Simulation summary

At the r2SCAN meta-GGA level, the luzonite Cu3AsS4 (1 1 2) surface shows a surface energy σ of 0.36 J/m². According to the RPA on parting layers (on PBEsol's orbitals, with r2SCAN+D4's spacing and relaxation), ZrMo2O8 in C2/m has a RPA exfoliation energy of 23.8 meV/Å². According to r2SCAN meta-GGA, the (01-11) surface of TiTaN in P3m1 (remark: on the TiN side of (01−11), next to Ta and Ti) has a DFT-r2SCAN reaction barrier for CO2 dissociation from the adsorbed molecular precursor of 0.11 eV and a r2SCAN dissociative adsorption energy of CO2 (adjacent fragments) of -5.07 eV. At the HSE06 with spin-orbit coupling level, Hf7TiSn8O32 in Fmmm shows a bandgap calculated using HSE06 with SOC of 4.04 eV, a HSE06 spin-splitting energy ΔE at the VBM of 0.000 meV, a HSE06 k-linear spin-splitting coefficient at the VBM of 0.00 eV Å, a Rashba-like share of the spin pattern at the top of the valence band (HSE06 hybrid functional) of 0.00 %, a conduction-band-edge spin splitting calculated with HSE06 of 0.000 meV and a linear-in-k spin-splitting parameter of the conduction band edge from HSE06 of 0.00 eV Å.